Calculated properties

Compound; Case; Method; S (300 K, doping 1e+18 cm⁻³) [μV/K]; S (300 K, doping 1e+19 cm⁻³) [μV/K]; S (300 K, doping 1e+20 cm⁻³) [μV/K]; S (300 K, doping 1e+21 cm⁻³) [μV/K]
cubic hafnium(IV) nitride; electron carriers; r2SCAN + spin-orbit coupling; -439; -245; -86; -22